r2SCAN+rVV10 run on bare MgO (100) substrate, N atom (bonded to 2 C and Si) of intact adsorbed SiH3(NiPr2), areal coverage of 0.71 per square nanometer finished: minimum N–C bond length = 1.48 angstrom, N-C bond length (max) = 1.49 angstrom, N-Si bond distance = 1.76 angstrom, vertical offset Δz from the highest non-H atom of the pre-adsorption surface = 2.9 angstrom
r2SCAN meta-GGA run on low-density amorphous InGaZnO4 (5.53 g/cm³), O atom (bonded to 3 In and 1 Zn; 3.99 Å from the defect) at interstitial H (charge -1; as a hydroxyl; nearest metals Ga at 2.4 Å, Zn at 2.5 Å, Zn at 2.5 Å, Zn at 2.9 Å and Ga at 3.1 Å) (remark: not checked against measurements; a learned potential made the glass; it may ionize in a larger cell; metals trap two of the electrons, and in HSE06 such forms are almost never as stable as charge +1; includes a lasting rearrangement of the glass; without the cell's charged background, about 0.2 eV higher per unit of positive charge; with the core hole its sign may differ) finished: initial-state contribution to the O 1s binding energy shift from the average over O atoms in the defect-free film = 0.42 eV, ΔEB(O 1s, initial state) with respect to the same site in the defect-free cell = 0.34 eV
rev-vdW-DF2 with HSE06 band edges run on cubic Sc2O3, Zn(i), Δμi = 0 for all elements, relative to the elemental phases (remark: a lower state may be missing; not checked against measurements) finished: ΔHf (EF = E_VBM + Eg/2) = 2.56 eV, stable charge state q at midgap EF = 2 e
optB88-vdW//rev-vdW-DF2 run on loss of one N atom from adsorbed NCCN to the Rh(211) surface, leaving CCN* and N* (remark: the same calculation in rev-vdW-DF2 missed its lab check) finished: reaction barrier measured from the adsorbed reactant = 0.82 eV